Ni<sub>2</sub>VO<sub>7</sub>P (space group Cm, No. 8) / r2SCAN+U / electron mass (at 15° from a): 5.6 m_e / electron mass (along b): 6.3 m_e / electron mass (at 15° from the normal to the ab plane): 9.9 m_e
Cu2CdI3Br (space group Cm) / r2SCAN+rVV10 / electron mass (along b): 0.23 m_e / electron mass (at 9° from c): 0.26 m_e / electron mass (at 9° from the normal to the bc plane): 0.28 m_e
MnGe<sub>2</sub>I<sub>6</sub> (space group P-31m, No. 162) / r2SCAN+U+rVV10 / electron mass (in the ab plane): 0.41 m_e / electron mass (along c): 0.76 m_e
ordered Ba<sub>2</sub>NI<sub>0.2</sub>Cl<sub>0.8</sub> (space group R-3m, No. 166) / r2SCAN+rVV10 / electron mass (in the ab plane): 0.57 m_e / electron mass (along c): 1.9 m_e
BaYbCN<sub>2</sub>Cl<sub>2</sub> (space group Cm, No. 8) / r2SCAN / electron mass (along b): 0.56 m_e / electron mass (at 18° from [101]): 0.75 m_e / electron mass (at 3° from [10−1]): 1.1 m_e
SnCaF<sub>6</sub> (space group P312, No. 149) / r2SCAN / electron mass (in the ab plane): 0.76 m_e / electron mass (along c): 0.71 m_e
ordered LiHf<sub>0.5</sub>Zr<sub>0.5</sub>ON (space group P4/mmm, No. 123) / r2SCAN / electron mass (in the ab plane): 0.057 m_e / electron mass (along c): 13 m_e
HgCu<sub>2</sub>I<sub>3</sub>Cl (space group Cm, No. 8) / r2SCAN+rVV10 / electron mass (along b): 0.20 m_e / electron mass (at 19° from [10−1]): 0.21 m_e / electron mass (at 2° from [101]): 0.61 m_e
SnSr<sub>2</sub>BaSe<sub>4</sub> (space group Imma, No. 74) / r2SCAN+rVV10 / electron mass (along a): 0.20 m_e / electron mass (along b): 0.47 m_e / electron mass (along c): 0.76 m_e
Re<sub>4</sub>Ge<sub>7</sub> (space group P-4c2, No. 116) / r2SCAN / electron mass (in the ab plane): 1.3 m_e / electron mass (along c): 4.2 m_e
ordered Cs<sub>2</sub>Rb<sub>0.5</sub>Na<sub>0.5</sub>Sb (space group P-6m2, No. 187) / r2SCAN+rVV10 / electron mass (in the ab plane): 0.19 m_e / electron mass (along c): 0.23 m_e
C<sub>13</sub>H<sub>11</sub>Cl<sub>2</sub>N (space group P-1, No. 2) / r2SCAN+rVV10 / electron mass (at 6° from b): 5.4 m_e / electron mass (at 20° from a): 17 m_e